At the HSE06+D3 level, YIrW3Se12 (space group R3) shows a theoretical minimum direct band gap of 1.58 eV, a theoretical energy gap including spin-orbit interaction of 1.39 eV, a volumetric mass density of 6.07 g cm⁻³ and an energy above the lowest-energy combination of other phases of 420 meV per atom. At the r2SCAN level, CsW2O6 (space group Cmmm) shows a rigidity modulus of 57 GPa and a Young's modulus of 143 GPa. According to r2SCAN, the yttrium aluminum nitride Y₆Al₂N (space group Fm3̄m) has a magnetic moment of 0.0 Bohr magnetons per atom. At the r2SCAN+rVV10 level, the (001) surface of K3SbO (space group Cm) (remark: may be polar) shows a surface energy per unit area of 0.3 J/m^2. According to r2SCAN, the scandium nickel silicide Sc₃Ni₂Si₃ (space group Cmcm) has a theoretical energy band gap of 0.0 eV. According to HSE06, Gd₁₆NbSi₇O₄₀ (space group P1) has a theoretical energy gap including spin-orbit interaction of 2.38 eV. According to r2SCAN, the (010) face of barium ruthenium oxide Ba₄Ru₃O₁₀ (space group Cmce) has an adsorption energy of atomic hydrogen on a surface anion of -0.71 eV. At the r2SCAN level, the (0001) face of scandium zirconium copper arsenide ScZrCu₂As₃ (space group R3m) shows a ΔE_ads(OH) at the r²SCAN level of 0.93 eV. At the r2SCAN+rVV10 level, Cs₂S₃O₁₀ (space group C2/c) shows an E_f of -1.7 eV atom⁻¹. At the r2SCAN level, the potassium bismuth niobium oxide K₂BiNbO₆ (space group Pmc2₁) shows a theoretical energy band gap of 0.3 eV. At the r2SCAN level, Nb₅As₂Se₂ (space group C2/m) shows an E_f of -0.8 eV atom⁻¹. At the r2SCAN level, intermetallic TiW₃ (space group Immm) shows a magnetic moment of 0.0 Bohr magnetons per atom.